DFT results

| compound | case | method | remark | result |
|---|---|---|---|---|
| Ge-Ge bond breaking by H3PO4 in aqueous germanium etching (cluster model GeH2(GeH3)-GeH3) | 1 M etchant, +3 explicit H2O, direct reaction, no adduct formed | ωB97M-V/SMD//B3LYP-D4 | this method missed its lab check; ωB97M-V's barriers for Ge and SiGe are far above those from measured etch rates | Gibbs energy barrier at 25 °C (largest rise from the reactants or any minimum reached first) 169.1 kJ/mol; log10 of the Eyring rate per bond in s⁻¹ (25 °C, 1 mol/L of etchant) -16.8; log10 of the second-order Eyring rate constant per bond in L mol⁻¹ s⁻¹ (25 °C, dilute limit) -16.8 |
| non-crystalline AlN | reaction Al-N + H2 → Al-H + H-N of one molecule with one Al-N bond, average of 2 typical bonds | r²SCAN on r²SCAN+rVV10 geometries | barely checked against measurements; a learned potential made the glass; probably about 0.2 eV too low, to judge by coupled cluster on molecules; the search is unsure in glasses with a metal; many such bonds gave no path; the molecule may have easier ways to react; at some sites the attacked bond doesn't fully break | transition-state energy (relative to the free gas and the empty glass) 2.52 eV |